formula; system; method; remark; result
(10-10) 180° domain wall in wurtzite BN; zigzag inversion domain boundary of IDB* type, (0001) biaxial strain of +2%; r2SCAN+rVV10; not checked against measurements; "wall energy 765.3 mJ/m²; barrier for the whole wall to move one step 1582.1 mJ/m²; field that removes the barrier for the whole wall to move at 0 K 67 MV/cm; change in polarization across the wall 414.2 μC/cm²"
amorphous In-Zn oxide (In:Zn = 1:3); "O atom (of a hydroxyl; neighbours Zn at 1.98 Å (which has 4 O), Zn at 2.05 Å (4 O), Zn at 2.21 Å (4 O); H at 0.969 Å; 0.97 Å from the defect) at interstitial H (charge +1; as a hydroxyl; nearest metals Zn at 2.4 Å, Zn at 2.4 Å, Zn at 2.5 Å, Zn at 2.9 Å and Zn at 2.9 Å)"; r2SCAN with a full core hole; "such values missed their lab check; a learned potential made the glass"; "shift of the onset of the O K-edge absorption (relative to the same atom without the defect) 1.84 eV; shift of the centroid of the O K-edge absorption (relative to the same atom without the defect) 0.44 eV"
pair of neutral Na and Hf atoms in vacuum; state: lowest found, ratio: interaction energy / unscreened nuclear repulsion energy; scalar-relativistic r2SCAN; not checked against measurements; "screening function (0.25 Å apart) 0.166; screening function (0.3 Å apart) 0.127; screening function (0.35 Å apart) 0.0984; screening function (0.4 Å apart) 0.0776; screening function (0.45 Å apart) 0.0622; screening function (0.5 Å apart) 0.0503"
bare NiAl(110); "surface Al atom (bonded to 6 Ni and 2 Al, and to O of the adsorbate; 0.4 Å above the adsorbate-free surface's top heavy atom) beside intact adsorbed SiMe3(OMe), coverage 1.08 per nm²"; r2SCAN on r2SCAN+rVV10 geometries; -; "Bader charge of Al (ground state) 1.68 e; Bader charge of Al (with the core hole, counting its charge) 0.30 e"
metal-insulator-metal stack of monoclinic (010) HfO2 with (001) TiN electrodes; "O atom (bonded to 3 Hf at 2.07 to 2.16 Å; 2.0 Å from the defect's centre; 3.6 Å into the monoclinic HfO2(010) from the electrode's outer plane) at an O vacancy (2.0 Å into the monoclinic HfO2(010) from the electrode's outer plane) in a stack"; r²SCAN; "one small model of the interface; the stack has a lower, rebuilt form"; "Bader charge of O (ground state) -1.34 e; gain of electrons on the atom with a core hole (in the bands within about 1 eV of the Fermi level) 0.00"
pair of neutral Mg and I atoms in vacuum; lowest electronic state found, unrestricted calculation; scalar-relativistic LDA; unlike r2SCAN's; net number of unpaired spins (0.5 Å apart) 1
a-Al2O3 with a surface OH coverage of 7.2 per nm²; "reaction [C4H10O3Si]H* + MoO2Cl2 → [C4H10O3Si]MoO2Cl* + HCl at a full inhibitor layer of butyltrihydroxysilane (bound by Si(nBu)(OH)3 + OH* → SiC4H11O3* + H2O; 3.6 per nm²), 1.11 nm² periodic slab, gas held at 10 Pa"; transition-state theory on r2SCAN+rVV10; "not checked against measurements; an unconfirmed saddle; one patch of a glass that a learned potential made; the slab has a lower form; with estimated vibrations"; "Arrhenius activation energy of the reaction from the adsorbed state (400 °C) 0.83 eV; log10 of the prefactor of the reaction from the adsorbed state in s⁻¹ (400 °C) 13.2; log10 of the rate constant of the reaction from the adsorbed state in s⁻¹ (400 °C) 7.0; log10 of the reaction probability per collision (400 °C) -4.1"
amorphous InGaZnO4 with a low mass density of 4.75 g cm⁻³; "In atom (neighbours O at 2.13, 2.14, 2.14, 2.23 and 2.29 Å; H at 1.90 Å; nearest metal Zn at 2.99 Å; 1.9 Å from the defect) at interstitial H (charge -1; as H on metal; nearest metals In at 1.9 Å, In at 1.9 Å, Ga at 3.2 Å, Ga at 3.2 Å and Zn at 3.3 Å)"; LAK on r2SCAN geometries; "such values missed their lab check, which had only other elements; a learned potential made the glass; usually not the lowest form at this charge; includes a lasting rearrangement of the glass; the sign means little, as η is near 1"; "quadrupole coupling C_Q of ¹¹⁵In 74 MHz; field-gradient asymmetry η 0.90"
amorphous Ta2O5 with 4.7 OH per nm², carrying the product of O-H* + MoO2Cl2 → O-MoO2Cl* + HCl; reaction MoO2Cl* + H2 → MoHO2* + HCl, 1.27 nm² cell, gas at 10 Pa; transition-state theory on HSE06-D3(BJ)//r2SCAN+rVV10; "not checked against measurements; one patch of a glass that a learned potential made; the precursor's own reaction is doubtful; the reference surface relaxed to a lower form; the slab has a lower form"; "Arrhenius activation energy of the reaction from the adsorbed state (250 °C) 1.37 eV; log10 of the rate constant of the reaction from the adsorbed state in s⁻¹ (250 °C) -3.1; log10 of the reverse rate constant in s⁻¹ (250 °C) 8.7; Arrhenius activation energy of desorption of the gaseous product (250 °C) 0.35 eV; log10 of the rate constant of desorption of the gaseous product in s⁻¹ (250 °C) 11.7; log10 of the reaction probability per collision (250 °C) -15.9"
binding of C4H5NO4²⁻ to [Ga(H2O)6]³⁺ in water to give [Ga(C4H5NO4)(H2O)3]⁺ and 3 H2O; ligand, in any protonation state: L-aspartate; ωB97M-V/SMD//B3LYP-D4 with no outer waters; "this method missed its lab check; the method's mean absolute error on like measurements is 8.1 log units"; "log10 of the binding constant at 25 °C 33.8; standard Gibbs energy of reaction at 25 °C -192.7 kJ/mol"
surface reaction BH3(ads) + I(ads) → BH2(ads) + HI(ads) on Mo(321); -; r2SCAN+rVV10//rev-vdW-DF2; the same calculation in rev-vdW-DF2 missed its lab check; activation barrier from the separately adsorbed reactants 2.80 eV
amorphous SiO2 surface at a coverage of 4.1 OH per nm²; "O atom (in a molecule with no bond to the surface; bonded to H and C; accepting an H bond from O, donating an H bond to O) of intact adsorbed EtOH, at a coverage of 0.69/nm²"; r2SCAN+rVV10; "one small patch, and a learned potential made the glass; the surface is metastable, as it has a lower form"; "bond length O-H 0.97 Å; bond length O-C 1.44 Å; hydrogen-bond length from H to its acceptor (accepted from O) 1.59 Å; hydrogen-bond length from H to its acceptor (donated to O) 1.90 Å; height above the adsorbate-free surface's top heavy atom -0.8 Å"
reaction Ni(acac)2* → Ni(acac)* + acac* on Si-terminated NiSi2(111); acac: acetylacetonate; RPBE//rev-vdW-DF2; "no saddle, and the path may rise further; the reactant is unbound in this method, so this means little"; energy of the proposed path's top above the adsorbed reactant 0.58 eV
the reaction Rh(CH2CHCH2)3(g) + 9/2 N2H4(g) → Rh(s) + 9 HCN(g) + 12 H2(g); -; optB88-vdW//rev-vdW-DF2; this method missed its lab check, putting depositions too far uphill; "electronic reaction energy 9.03 eV; reaction free energy with each gas at 1 bar (200 °C) -4.27 eV; reaction free energy with each gas at 1 bar (300 °C) -6.39 eV; reaction free energy with each gas at 1 bar (400 °C) -8.55 eV"
unsupported 6-cation-layer HfO2 (100) slab cleaved from the antipolar Pbca phase; indexing cell 10.0 Å × 5.2 Å × 5.0 Å, O-to-NH substitution density of 1 per 26 Å² per side; r2SCAN+rVV10; not checked against measurements; "polar displacement of the cations relative to the anions in the film's middle (in-plane magnitude) 0.057 Å; polar displacement of the cations relative to the anions in the film's middle (out-of-plane magnitude) 0.000 Å"
the reaction SiH3N(CH3)2* → SiH2N(CH3)2* + H* on Co/Si-terminated CoSi(100) precovered with 1.3 iPr-amd per nm²; 1.56 nm² cell, iPr-amd: N,N'-diisopropylacetamidinate; rev-vdW-DF2; "this method missed its lab check on clean surfaces' barriers; it may split as it lands"; activation barrier from the adsorbed reactant 0.06 eV